Computed values

When In$_{7}$AlP$_{2}$As$_{6}$ in Pm, no. 6 (2 GPa) is calculated with r²SCAN+D4, the computed band gap is 0.55 eV.